Calculated properties

HSE06+D3(BJ) predicts that neutral interstitial magnesium in MgSn2O3 (Pmmn) (relative to the pure elements, supercell of 24 atoms) (remark: doubtful: it includes the strain energy of another functional's geometry) has a defect formation energy of -0.7 eV.

HSE06 gives a neutral missing strontium atom in SrCaMgPSb (Cmc2_1) (relative to the pure elements, supercell of 30 atoms) (remark: doubtful: it includes the strain energy of another functional's geometry) a defect formation energy of 5.0 eV.

vdW-DF-cx predicts that a neutral Zr-on-Ti antisite in ZrTiPt2Si2 (P-4m2) (48-atom cell, from the pure elements) (remark: doubtful: it includes the strain energy of another functional's geometry) has a defect formation energy of -0.3 eV.

HSE06 gives a neutral missing palladium atom (3-fold site) in Pd5S2 (P-1) (S-rich case, periodic cell with 28 atoms) (remark: doubtful: it includes the strain energy of another functional's geometry) a defect formation energy of 0.3 eV.

r2SCAN predicts that a neutral Ti vacancy in TiPd7 (Fm-3m) (32-atom cell, Ti-rich) has a defect formation energy of 2.7 eV.

HSE06 gives a neutral missing aluminum atom in Zr3CoAl3Sn2 (P31m) (relative to the pure elements, supercell of 27 atoms) (remark: doubtful: it includes the strain energy of another functional's geometry) a defect formation energy of 2.3 eV.

r²SCAN+SOC gives neutral zinc on the indium site (2-fold site) in Rh2ZnIn5 (P4_2/m) (relative to the pure elements, supercell of 32 atoms) (remark: doubtful: it includes the strain energy of another functional's geometry) a defect formation energy of 0.1 eV.

SevenNet-0 (machine-learned potential) predicts that a neutral S-on-Au antisite in AuCoS2 (P2/c) (32-atom cell, from the pure elements) has a defect formation energy of 0.6 eV.